Compound	Symmetry	Case	Functional	Surface energy σ [J/m^2]
TiVAl2	P4/mmm, #123	(203)-oriented surface	r²SCAN	1.9
orthorhombic barium chloride	-	(111)-oriented surface	r²SCAN+rVV10	0.4
Nd2IrAg	P21/m, #11	(20-1)-oriented surface	r²SCAN	0.9
chalcopyrite ZnGeSb2	-	(101)-oriented surface	r²SCAN+rVV10	0.7